Q: What does PBEsol+DMFT give for Sr2MnSnO6 (I4/m) (on the lattice of Sr2TiSnO6)?
A: The calculated bandgap is 1.87 eV.

Q: What does MACE-MPA-0 (machine-learned potential) give for In6AlP6Sb (R3m)?
A: The average volume per atom is 26.9 Å³/atom.

Task: estimate the r2SCAN+D3(BJ) result for AsOF (Pna2_1) ([001] axis strained uniaxially by +1%).
Answer: lattice parameter along the a axis 5.943 Å, b lattice parameter 7.759 Å, lattice parameter c 4.370 Å, mass per unit volume 3.624 g/cm³, mean distance to the closest neighbouring atom 1.769 Å and d_min(O–first shell) 1.773 Å

Task: estimate the PBEsol result for Ba2AsI (R-3m).
Answer: stiffness matrix element C33 37.39 GPa, stiffness matrix element C44 17.41 GPa, ν (Hill average) 0.270, polycrystalline P-wave velocity 3.064 km/s, polycrystalline transverse sound velocity 1.721 km/s and θD^el 166.6 K